RuAl(110)/Cu₃PSe₄(010) interface
functional: r2SCAN+rVV10
remark: this method failed a lab check: work of separation
work of separation per unit area: 1.94 J/m^2

Cr₂AlC(10-10) deposited on AlAs(110)
functional: r2SCAN+rVV10 with HSE06 band edges
remark: this method failed a lab check: a barrier's change between two metals on one substrate
electron Schottky barrier: 0.55 eV
hole Schottky barrier: 1.43 eV

Nb₃Ga/BeTe(110) metal-semiconductor junction
functional: r2SCAN meta-GGA
interfacial energy per unit area (γ_int): 0.69 J/m^2

GaP(110) on an AlAs(110) substrate
functional: r2SCAN+rVV10
valence-band offset (GaP minus AlAs): 0.00 eV

a-SiO₂/largely crystalline HfO₂ with a layer of (Nb,B)O_x, Nb:B = 75:25
functional: r2SCAN meta-GGA
remark: a learned potential made the glass
Vth change: -0.247 V
thickness gain: 3.069 Å
formation energy E_f per cation (crystalline oxide reference): 0.024 eV

TaIr/4H-SiC(000-1) metal-semiconductor junction
functional: r2SCAN meta-GGA
interfacial energy per unit area (γ_int): 1.14 J/m^2

Pm-3n Nb3Sn(110) on Ima2 Ca2Ga2O5(010)
functional: r2SCAN+rVV10
remark: this method failed a lab check: work of separation
work of separation per unit area: 3.16 J/m^2

Na(110) deposited on HfO₂(−111) (baddeleyite type)
functional: r2SCAN+rVV10
interface distance d_int: 1.69 Å

HfO₂ with a Pd₃Sr metal gate
functional: r2SCAN meta-GGA
remark: a learned potential made the glass
metal work function after separation from the dielectric: 2.759 eV
ideal work of separation with unrelaxed surfaces: 2.180 J/m^2

Fm-3m Tl2PtCl6(111) on P-3m1 CaMg2As2(0001)
functional: r2SCAN+rVV10
work of separation per unit area: 0.67 J/m^2
minimum atom–atom distance between film and substrate: 2.41 Å
interface dipole (ID): 1.20 eV

ZrO₂ with a HfPt metal gate
functional: r2SCAN with HSE06 band edges
remark: a learned potential made the glass; doubtful
hole Schottky barrier: 4.162 eV

R-3m LiCoO2(10-14) on P-4m2 CdZnTe2(001) [zincblende (100)]
functional: r2SCAN+rVV10
work of separation per unit area: 0.55 J/m^2
minimum atom–atom distance between film and substrate: 1.99 Å
interface dipole (ID): -0.85 eV